DFT results

pyrochlore Er₂V₂O₇, (111) surface
functional: r2SCAN
surface energy γ: 1.0 J m⁻²

intermetallic Sr₃Ag₄Ga₄ (Immm), (211) surface
functional: r2SCAN
surface energy γ: 0.7 J m⁻²

Ga2Al4O8(O2) (Pnnm), (010) surface
functional: r2SCAN
surface energy γ: 1.2 J m⁻²

Nb₅Ge₃B (P6₃/mcm), (112̄0) surface
functional: r2SCAN
surface energy γ: 2.1 J m⁻²

scandium oxide (Sc₆O) (P3̄1m), (112̄0) surface
functional: r2SCAN
surface energy γ: 1.3 J m⁻²

cesium beryllium fluoride (CsBeF₃) (Pnma), (011) surface
functional: r²SCAN+rVV10
surface energy γ: 0.3 J m⁻²

In5Bi2Te (Cm), (20-1) surface
functional: r²SCAN+rVV10
surface energy γ: 0.5 J m⁻²

Er5HgTl3 (P63/mcm), (10-11) surface
functional: r2SCAN
surface energy γ: 1.1 J m⁻²

intermetallic Mn₁₇Fe₁₂ (I4̄3m), (211) surface
functional: r2SCAN
surface energy γ: 1.9 J m⁻²

thorium silicide (Th₃Si₂) (P4/mbm), (310) surface
functional: r2SCAN
surface energy γ: 1.4 J m⁻²

scandium indium oxide (Sc₅In₂O₂) (Imma), (001) surface
functional: r2SCAN
surface energy γ: 1.1 J m⁻²

intermetallic Hf₃MoZn₂ (P3̄m1), (202̄1) surface
functional: r2SCAN
surface energy γ: 2.2 J m⁻²